First-principles data

tetragonal V$_{2}$FeNi$_{9}$ [P4/mmm, #123] was studied in r²SCAN, where its resistivity times mean free path along worst axis equals 27.6 ×10⁻¹⁶ Ω m² and its spin polarisation of current equals 23 %. tetragonal NpAgSb$_{2}$ [P4/nmm, #129] was studied in r²SCAN, where its resistivity times mean free path along worst axis equals 448 ×10⁻¹⁶ Ω m². rhombohedral Mg$_{2}$MnCr$_{3}$S$_{8}$ [R$\bar{3}$m, #166] was studied in r²SCAN, where its resistivity times mean free path along worst axis equals 97.3 ×10⁻¹⁶ Ω m² and its spin polarisation of current equals 100 %. Within r2SCAN+rVV10, monoclinic NaAg$_{2}$OsCl$_{8}$ [P2/m, #10] is found to have a resistivity times mean free path along worst axis of 418 ×10⁻¹⁶ Ω m².